DFT results

K$_{2}$O(111)/Ca$_{4}$As$_{2}$O(101) junction / r²SCAN+rVV10 / interface separation energy: 0.953 J m⁻² / shortest distance across the interface: 2.19 Å / interfacial dipole: -1.78 eV
RuO$_{2}$(100)/WO$_{3}$(001) junction / r²SCAN+rVV10 / shortest distance across the interface: 1.90 Å / interfacial dipole: -0.894 eV
Cu$_{2}$GeTe$_{3}$(010)/AlSb(110) junction / r²SCAN+rVV10 / shortest distance across the interface: 2.54 Å / interfacial dipole: -0.249 eV
W(110) on top of baddeleyite-structured ZrO$_{2}$($\bar{1}$11) / r²SCAN+rVV10 with HSE06 band edges / n-type SBH: 1.49 eV
Ag$_{2}$ZnSiS$_{4}$(010)/SnF$_{4}$(001) / r²SCAN+rVV10 with HSE06 band edges / valence band discontinuity ΔE$_{v}$ (positive if higher in Ag$_{2}$ZnSiS$_{4}$): 4.86 eV / conduction band discontinuity ΔE$_{c}$ (positive if higher in Ag$_{2}$ZnSiS$_{4}$): 2.30 eV
SnO$_{2}$(110)/TlBr(110) / r²SCAN+rVV10 with HSE06 band edges / valence band discontinuity ΔE$_{v}$ (positive if higher in SnO$_{2}$): -1.81 eV / conduction band discontinuity ΔE$_{c}$ (positive if higher in SnO$_{2}$): -0.806 eV
NaCl(100)/PrSF(001) / r²SCAN+rVV10 with HSE06 band edges (remark: 4f levels left out) / valence band discontinuity ΔE$_{v}$ (positive if higher in NaCl): -2.07 eV / conduction band discontinuity ΔE$_{c}$ (positive if higher in NaCl): 2.54 eV
F-43m GaAs(110) on Pnma SrGd2O4(001) / r²SCAN+rVV10 with HSE06 band edges (remark: 4f levels left out) / valence band discontinuity ΔE$_{v}$ (positive if higher in GaAs): 2.88 eV / conduction band discontinuity ΔE$_{c}$ (positive if higher in GaAs): -0.899 eV
amorphous BeHfO3 on GaN / r²SCAN with hybrid band edges (remark: a learned potential made the glass) / valence band discontinuity ΔE$_{v}$ (positive if higher in GaN): 1.18 eV
Be$_{5}$Zn$_{7}$AsP$_{7}$ in P$\bar{4}$m2, #115 / r²SCAN / bulk modulus B: 84 GPa
BaO(100)/Sm$_{2}$O$_{2}$S(01$\bar{1}$1) / r²SCAN+rVV10 with HSE06 band edges (remark: 4f levels left out) / valence band discontinuity ΔE$_{v}$ (positive if higher in BaO): -0.379 eV / conduction band discontinuity ΔE$_{c}$ (positive if higher in BaO): -1.09 eV
BaSnF6 (01-12) on top of AlF3 (01-12) / r²SCAN+rVV10 / interface separation energy: 0.832 J m⁻² / shortest distance across the interface: 1.85 Å / interfacial dipole: -1.66 eV